DFT results

H-terminated Si(001)-(2×1) with rebonded SB steps, reaction SnCl4(g) + H* → SnCl3* + HCl(g) (exchange with a surface group; the two bonds swap partners) at a surface Si atom that is rebonded to a step, periodic surface cell, 4.73 nm² by rev-vdW-DF2//r²SCAN+rVV10 (remark: not checked against measurements) => adsorption energy before reaction (negative if bound) -0.45 eV, reaction energy (from the separated reactants to the separated products) -0.46 eV
α-cristobalite SiO2(101) with 4.9 single silanols per nm², etch step (*NH)2(*O)SiF + HF(g) → (*NH)2SiF2 + *OH (HF breaking the Si-O back bond; NH in place of two of the site's O neighbours), 1.63 nm² cell by rev-vdW-DF2//r²SCAN+rVV10 (remark: not checked against measurements) => adsorption energy before reaction (negative if bound) -0.63 eV, reaction energy (from the separated reactants to the product) -0.11 eV, reaction energy (from the separated reactants to the product, at the best site found) -0.17 eV